| Formula | Space group | Case | Functional | Remark | Result |
|---|---|---|---|---|---|
| SiH3Cl(ads) → SiH2Cl(ads) + H(ads) on Ni-terminated δ-Ni2Si(100) (axes b < a < c), Si-precovered at 13.4 nm⁻² | - | 1.05 nm² of surface per periodic cell | optB88-vdW//rev-vdW-DF2 | the same calculation in rev-vdW-DF2 missed its lab check on clean surfaces' barriers; the surface itself rearranges; it binds differently on the clean surface | energy of the transition state less that on the clean surface, both relative to the gas 1.86 eV |
| silicon (100)-(2×1) with each dimer atom bonded to one hydrogen, after 6.8 per nm² of the hydrogen is replaced by chlorine | - | one impact of a neutral 25 eV Ar atom, normally incident, aimed 1.95 Å from Cl at height 1.9 Å and 1.23 Å from Si at depth 2.5 Å, substrate temperature 0 K, depths relative to the highest substrate atom, negative above it | r2SCAN molecular dynamics | one trajectory, not a mean | depth of the projectile (at 1.2 fs) -5.06 Å; depth of the projectile (at 7.1 fs) -4.41 Å; depth of the projectile (at 13 fs) -3.76 Å; depth of the projectile (at 19.1 fs) -3.11 Å; depth of the projectile (at 25.5 fs) -2.47 Å; depth of the projectile (at 32.3 fs) -1.83 Å |
| MoOBr2 adsorbed on Si-terminated Mo3Si(110) precovered with 11.8 O per nm² | - | 1.35 nm² of surface per periodic cell | rev-vdW-DF2 | this method missed its lab check on clean surfaces; the surface itself rearranges; the layer rearranges into a higher form than its reference, and a lower one may exist; the layer has a lower arrangement that the search missed | adsorption energy (negative if bound) -2.51 eV; change in adsorption energy from the clean surface (positive if weaker) 1.69 eV |
| bare GaN(10-10) surface | - | N atom (bonded to 2 H and N, and to Ga of the surface; donating an H bond to N; one of 2 alike) of intact adsorbed N2H4, at a coverage of 1.01/nm² | r2SCAN on r2SCAN+rVV10 geometries | - | Bader charge of N (ground state) -0.90 e; Bader charge of N (with the core hole, counting its charge) -0.97 e; adsorbate's gain of Bader electrons with the core hole (which overstates the charge transfer) 0.34 |
| w-AlN | - | substitutional Zr on the Al site adjacent to substitutional Ti on the Al site, charge 0, spin 1, about Cs symmetry, nucleus: Zr with 5 N at 2.03 to 2.70 Å, part of the defect, 2.81 Å from the atom with the most spin | DD-PBE0 on HSE06 geometries | hardly checked against measurements for such a metal; the ground state is unsure; much of the isotropic part may be the PAW potential's error; the isotropic part is numerically unsure by about 3 MHz; the orbital term is left out, and may be large; the isotropic part lacks core polarization | isotropic ⁹¹Zr hyperfine coupling a 14.9 MHz |
| 4H-SiC | P63mc | Mn on C's site, 4H polytype, quasi-cubic (k) C site, charge +1, 2 unpaired electrons, Mn relaxed off the site, like an interstitial beside a vacancy, no free-carrier scattering, 1e20 defects/cm³ | r2SCAN + T-matrix and Boltzmann transport | this method missed its lab check on dopants that give free carriers; the defect's scattering is probably a little low; leaves out scattering by the defect's spin or reorientation | mean phonon-defect scattering rate from the force-constant change alone (2 THz) 0.32 ns⁻¹; mean phonon-defect scattering rate from the force-constant change alone (3 THz) 1.8 ns⁻¹; mean phonon-defect scattering rate from the force-constant change alone (4 THz) 6.6 ns⁻¹; mean phonon-defect scattering rate from the force-constant change alone (6 THz) 72 ns⁻¹; mean phonon-defect scattering rate from the force-constant change alone (8 THz) 220 ns⁻¹; mean phonon-defect scattering rate from the force-constant change alone (12 THz) 150 ns⁻¹ |
| GaP | F-43m | As on Ga's site at the Ga core of the 30° Shockley partial, Burgers vector 1/6⟨112⟩, line along ⟨110⟩, glide plane (111), core structure: glide set, with its core atoms paired along the line, one defect per 15.4 Å of line | r²SCAN | not checked against measurements; includes the potential of a charged line, which depends on the cell | transition level above the bulk valence band (+2/+1, at the core) 0.89 eV; transition level above the bulk valence band (+1/0, at the core) 1.19 eV |
| polar orthorhombic (Pca21) ZrO2 with V on 6.25% of the cation sites and N on 3.12% of the anion sites | - | 0 GPa, Zr30V2O62N2 quasirandom supercell, single configuration | r²SCAN | not checked against measurements | mean optical permittivity 5.20 |